DFT results

WC predicts that the (001) surface of GaO (P41212) (6.7 Å film) has a calculated band gap of 0.00 eV. DFT-PBEsol gives Lu substituting for Sn in Cu2ZnSnS4 (I-4) (1 in 4) a substitutional energy of -2.71 eV. DFT (LDA) predicts that a (110)-oriented In2Tl3I5 surface (C2/m) (9.2 Å film) has an electron affinity (EA) of 3.31 eV. MS-PBEl predicts that Mo substituting for Ti in TiTa2Sb (P42/mmc) (1 in 8) (remark: doubtful: it includes the strain energy of another functional's geometry) has a substitutional energy of 0.08 eV.